Computed values

According to LAK, Ca2BiSbO6 (space group C2/m) (remark: doubtful) has a direction-averaged hole mass m$_{h}$ (harmonic mean) of 1.333 mₑ. According to r2SCAN+SOC, Li$_{2}$CdSTe (space group No. 156) (biaxial ε$_{∥}$ = +3%, (0001) plane) has a direction-averaged hole mass m$_{h}$ (harmonic mean) of 0.365 mₑ. At the DFT-LDA level, C$_{6}$F$_{8}$O$_{4}$ (space group No. 2) (pressure: 3 GPa) (remark: doubtful) shows a direction-averaged hole mass m$_{h}$ (harmonic mean) of 5.774 mₑ. At the r²SCAN level, Ba$_{2}$CdF$_{6}$ (space group No. 139) (remark: doubtful) shows a direction-averaged hole mass m$_{h}$ (harmonic mean) of 4.101 mₑ. At the GGA-PBEsol level, Sr$_{3}$CaZn$_{4}$O$_{8}$ (space group No. 6) (remark: doubtful) shows a direction-averaged hole mass m$_{h}$ (harmonic mean) of 3.241 mₑ. According to rVV10, CH3N3O2S (space group P-1) (remark: doubtful) has a direction-averaged hole mass m$_{h}$ (harmonic mean) of 4.421 mₑ. At the r2SCAN+rVV10 level, Pb$_{2}$SeBr$_{2}$ (space group No. 166) (ε_[1$\bar{1}$00] = -3.6%, uniaxial) shows a direction-averaged hole mass m$_{h}$ (harmonic mean) of 0.511 mₑ, a strain-induced change in total energy of 4.501 meV/atom and a uniaxial stress (tension positive) of -1.163 GPa. At the r²SCAN level, NaClF (space group No. 139) (under biaxial strain of +1.6% in the (110) plane, other dimensions fixed) shows a direction-averaged hole mass m$_{h}$ (harmonic mean) of 1.755 mₑ, a strain-induced change in total energy of 1.455 meV/atom and an average in-plane stress (σ$_{xx}$ + σ$_{yy}$)/2 (tensile > 0) of 1.097 GPa. At the HSE level, disodium cyanamide (space group No. 12) (remark: doubtful) shows a direction-averaged hole mass m$_{h}$ (harmonic mean) of 2.024 mₑ. According to rev-vdW-DF2, tungsten ditelluride (space group No. 187) (biaxial ε$_{∥}$ = -1.5%, (0001) plane) (remark: doubtful: two programs disagree under rev-vdW-DF2) has a direction-averaged hole mass m$_{h}$ (harmonic mean) of 0.680 mₑ. According to BEEF-vdW, C$_{8}$H$_{12}$S$_{4}$ (space group No. 2) (remark: doubtful) has a direction-averaged hole mass m$_{h}$ (harmonic mean) of 2.568 mₑ. According to GGA-PBEsol, a 2D form of Sn$_{2}$SeTe (+1.2% equibiaxial in-plane strain) (remark: doubtful: the gap is so narrow that the bands may be inverted) has a direction-averaged hole mass m$_{h}$ (harmonic mean) of 0.084 mₑ.